Calculated properties

r²SCAN+rVV10 predicts that CrHfNSe₂ in P3, no. 143 has a formation energy of -1.36 eV/atom. r2SCAN meta-GGA predicts that indium(I) iodide in Cmcm, no. 63 has a formation energy of -0.55 eV/atom. Experiment gives it a formation enthalpy of -116.3 kJ/mol (298 K). r²SCAN+rVV10 predicts that BiAsTeSe₂ in R3m, no. 160 has a formation energy of -0.23 eV/atom. r2SCAN meta-GGA predicts that Ga₂NbO₅ in P2₁/m, no. 11 has a formation energy of -2.11 eV/atom. r²SCAN+rVV10 gives Ag₃RuCl₆ in P6₃/m, no. 176 a formation energy of -0.72 eV/atom. r2SCAN meta-GGA predicts that CaZnS₂ in Cmc2₁, no. 36 has a formation energy of -1.59 eV/atom. r2SCAN meta-GGA predicts that iron mononitride in F4̄3m, no. 216 has a formation energy of -0.15 eV/atom. r2SCAN meta-GGA gives SrZr₂NbN₅ in C2/m, no. 12 a formation energy of -1.52 eV/atom. r²SCAN+rVV10 predicts that PtGeF8 in C2/c (no spin) has a formation energy of -2.01 eV/atom. r2SCAN meta-GGA gives Cr₆Ru in P2₁/m, no. 11 a formation energy of 0.02 eV/atom. r2SCAN meta-GGA predicts that LaCuSi in Pmma, no. 51 (spin-paired calculation) has a formation energy of -0.53 eV/atom. r²SCAN+U gives ZrTiO₃ in Pca2₁, no. 29 a formation energy of -3.29 eV/atom. r²SCAN+U predicts that Y₂Mn₂O₅ in I4/mmm, no. 139 has a formation energy of -2.83 eV/atom. r²SCAN+rVV10 gives MoSbS₄ in P1̄, no. 2 a formation energy of -0.58 eV/atom. r²SCAN+U gives CuPdO₂ in Fmmm, no. 69 a formation energy of -0.75 eV/atom. r2SCAN meta-GGA gives ZrTaN3 in R3c a formation energy of -1.48 eV/atom. r2SCAN meta-GGA gives tungsten mononitride in Pm3̄m, no. 221 a formation energy of -0.48 eV/atom. Measurements on WN (phase not stated) find a formation enthalpy of -24 kJ/mol. r²SCAN+rVV10 gives Ta₃SiBi₂ in P1, no. 1 (spin-paired calculation) a formation energy of -0.23 eV/atom. r²SCAN+rVV10 gives KCuTe in P6₃/mmc, no. 194 a formation energy of -0.69 eV/atom. r2SCAN meta-GGA predicts that Sr2NdOsO6 in C2/m has a formation energy of -2.66 eV/atom. r2SCAN meta-GGA predicts that RuSi₂O₆ in P2₁, no. 4 has a formation energy of -2.36 eV/atom. r²SCAN+U gives Ni₃V₂O₆ in P1̄, no. 2 a formation energy of -1.75 eV/atom. r2SCAN meta-GGA predicts that TiVSn in P6₃/mcm, no. 193 has a formation energy of -0.20 eV/atom. r²SCAN+rVV10 predicts that Sn₃NbTe₅ in P1̄, no. 2 has a formation energy of -0.34 eV/atom.